We ran rev-vdW-DF2 on Si$_{2}$O$_{3}$S in C2 and found that its formation energy per atom is -2.25 eV/atom.
We ran r²SCAN+rVV10 on cesium bismuth bromide in P$\bar{3}$m1 and found that its calculated density is 4.82 g/cm³, its signed distance to the hull of all other phases (positive above) is -19 meV atom⁻¹ and its atomization energy per atom is 2.91 eV/atom. Experimentally, Cs3Bi2Br9 (P-3m1) has a density of 4.65 g/cm³.
When K2CdSnTe4 in I-42m is calculated with r²SCAN, the K$_{0}$ is 18 GPa.
When Lu6FeTl2 in P-62m is calculated with r²SCAN, the average volume per atom is 25.5 Å3/atom.
We ran the filling of voids (a learned potential's choice of filling) on CaFeF$_{6}$ in Cc (element: Li) and found that its lithium uptake in atoms per formula unit is 1.
When potassium manganese chloride in Pnma is calculated with PBEsol+DMFT at 600 K, the magnetic-ion character at the poorer band edge in DMFT, set to 0 if gapless or if a wide band determines the gap is 0.0 % and the mean long-time local moment on manganese in dynamical mean-field theory is 4.9 μ_B.
We ran r²SCAN+U+rVV10 on NiHPO$_{4}$·3H$_{2}$O in P1 and found that its average volume per atom is 8.2 Å3/atom.
We ran r²SCAN on CsAs$_{2}$F$_{7}$ in C2/m and found that its calculated E$_{gap}$ is 5.09 eV.